- wurtzite AlN [P63mc], Co on Al's site, charge -1, spin 3/2, about C3v symmetry, nucleus: Al with 4 N at 1.86 to 1.90 Å, 3.07 Å from the atom with the most spin, mean of 3 alike: HSE06 hybrid DFT (remark: the isotropic part lacks core polarization) ²⁷Al isotropic hyperfine coupling constant 0.94 MHz, axial part b of the aluminum-27 hyperfine interaction (A∥ = A_iso + 2b) 0.65 MHz
- α-Al2O3 [R-3c], Mg on Al's site next to Zr on Al's site, charge +1, spin 1/2, about C1 symmetry, nucleus: Al with 6 O at 1.85 to 1.95 Å, 3.28 Å from the atom with the most spin: PBEsol on HSE06 geometries (remark: the isotropic part lacks core polarization) ²⁷Al isotropic hyperfine coupling constant -7.60 MHz, axial part b of the aluminum-27 hyperfine interaction (A∥ = A_iso + 2b) 0.66 MHz